[PET-OMat-S (machine-learned potential)] chalcopyrite ZnGeP2 (space group I-42d), Se dopant on a Zn site, site fraction 1/8: substitutional energy = 2.81 eV
[PET-OMat-S+D3(BJ) (machine-learned potential)] Mg2SiO4 (space group Fd-3m), Sc substituting for Mg, 1 in 8: substitutional energy = -0.18 eV
[HSE06] zircon (ZrSiO4), As dopant on an O site, site fraction 1/32: substitutional energy = 9.30 eV
[r2SCAN] Zn2Ga (space group I4/mmm), Cd dopant on a Ga site, site fraction 1/9: substitutional energy = 0.16 eV
[vdW-DF-cx] ilmenite-type CaSnO3, Pt dopant on a Sn site, site fraction 1/8 (remark: doubtful: it includes the strain energy of another functional's geometry): substitutional energy = 3.87 eV
[r²SCAN+rVV10] CoVO4 (space group C2/m), Hf dopant on a vanadium site, site fraction 1/6 (remark: doubtful: it includes the strain energy of another functional's geometry): substitutional energy = -0.31 eV
[MACE-MPA-0+D3(BJ) (machine-learned potential)] SeS (space group P212121), Te substituting for Se (site 2 of 2), 1 in 16: substitutional energy = 0.14 eV
[r2SCAN] CaAg3Ga2 (space group P6/mmm), Al substituting for Ga, 1 in 12: substitutional energy = -0.05 eV
[r2SCAN] BaLa2PdO5 (space group P4/mbm), In dopant on a Pd site, site fraction 1/4: substitutional energy = 0.89 eV
[HSE06] Pt5AgSi (space group P4/mmm), Al dopant on a Si site, site fraction 1/4 (remark: doubtful: it includes the strain energy of another functional's geometry): substitutional energy = 0.35 eV
[r2SCAN] Ba3LaSn2O9 (space group P-3m1), In dopant on a Sn site, site fraction 1/4: substitutional energy = 2.50 eV
[AM05] Ir2ZnGa (space group Fm-3m), Ge substituting for Ga, 1 in 8 (remark: doubtful: it includes the strain energy of another functional's geometry): substitutional energy = 0.13 eV
[r2SCAN] chalcopyrite AgGaSe2, Al dopant on a Ga site, site fraction 1/10: substitutional energy = -0.79 eV
[MACE-MPA-0+D3(BJ) (machine-learned potential)] CaC2-type BaO2, B dopant on an O site, site fraction 1/16 (remark: doubtful): substitutional energy = 2.10 eV
[PBEsol] CaScGa (space group P4/nmm), Al dopant on a Ga site, site fraction 1/8: substitutional energy = 0.77 eV
[r2SCAN] pseudobrookite-type Al2TiO5, Cu dopant on an Al site, site fraction 1/12: substitutional energy = 7.64 eV
[rVV10] GeBi4S7 (space group Cm), As substituting for Bi (site 2 of 4), 1 in 12: substitutional energy = 0.64 eV
[HSE06] Gd2Ge2O7 (space group C2/m), N dopant on an O site (site 3 of 3), site fraction 1/21 (remark: doubtful: it includes the strain energy of another functional's geometry): substitutional energy = 5.15 eV
[HSE06] Ba5Al5Sn (space group P-6m2), Hg dopant on an Al site (4-fold site), site fraction 1/20: substitutional energy = -0.16 eV
[PBEsol] Ti4CuAl3 (space group P3m1), In dopant on an Al site (next to 9 Al and 3 Cu), site fraction 1/12: substitutional energy = 0.63 eV
[r2SCAN] RhCu3 (space group I4/mmm), Li dopant on a Cu site (site 1 of 2), site fraction 1/24: substitutional energy = -0.25 eV
[LDA] B6PAs3Sb2 (space group P3m1), Si dopant on an As site (site 1 of 3), site fraction 1/12 (remark: doubtful: it includes the strain energy of another functional's geometry): substitutional energy = 0.58 eV
[PBEsol] C15 ZrCo2 (space group Fd-3m), Hf dopant on a Zr site, site fraction 1/8: substitutional energy = -0.11 eV
[r²SCAN+D4] Cd5Hg3Se2Te6 (space group Pmm2), P dopant on a Te site (site 2 of 4), site fraction 1/12 (remark: doubtful: it includes the strain energy of another functional's geometry): substitutional energy = 1.42 eV
[optB86b-vdW] L12 Ni3Ge, Pt dopant on a Ge site, site fraction 1/8 (remark: doubtful: it includes the strain energy of another functional's geometry): substitutional energy = 1.60 eV
[r2SCAN] La2ScIr4Ga3 (space group C222), Y dopant on a La site, site fraction 1/6: substitutional energy = 0.05 eV
[HSE06] Bi2TiO5 (space group Cmc2_1), P dopant on an O site (1-fold site), site fraction 1/20: substitutional energy = 5.49 eV
[HSE06] L12 TiAl3 (space group Pm-3m), In dopant on a Ti site, site fraction 1/8 (remark: doubtful: it includes the strain energy of another functional's geometry): substitutional energy = 3.18 eV
[HSE06] Mg2Zn5O7 (space group C2/m), In dopant on a Zn site (site 1 of 3), site fraction 1/15 (remark: doubtful: it includes the strain energy of another functional's geometry): substitutional energy = 1.86 eV
[rVV10] RuIr3 (space group I4/mmm), Fe dopant on an Ir site (site 2 of 2), site fraction 1/24 (remark: doubtful: it includes the strain energy of another functional's geometry): substitutional energy = -0.05 eV
[MACE-MPA-0 (machine-learned potential)] cubic SrTiO3 (space group Pm-3m), Re substituting for Sr, 1 in 8 (remark: doubtful: the cell's symmetry or starting geometry may have kept it from a lower structure): substitutional energy = 11.08 eV
[r²SCAN-L] α-cristobalite SiO2 (space group P41212), Se substituting for Si, 1 in 8 (remark: doubtful: it includes the strain energy of another functional's geometry): substitutional energy = 8.23 eV